Crystal	Case	Functional	Remark	Binding energy E<sub>b</sub> (> 0 if bound) with respect to the F interstitial 8.0 Å deep in Si, for E<sub>F</sub> at the Si VBM [eV]	Fluorine binding energy relative to its interstitial position 8.0 Å into the silicon (Fermi energy at the centre of the Si band gap, positive if favourable) [eV]	Fluorine binding energy relative to its interstitial position 8.0 Å into the silicon (Fermi energy at the conduction-band minimum of Si, positive if favourable) [eV]
Si<sub>2</sub>N<sub>2</sub>O layer on Si(001)	Si dangling bond (backed by three Si, a centre of the Pb family) with added F near the interface, 0.9 Å from interface 1 on the Si side	DFT-HSE06	one site in one model; the site was built around H, so may be tight; a lower structure may be missing; not checked against measurements	2.13	2.82	2.76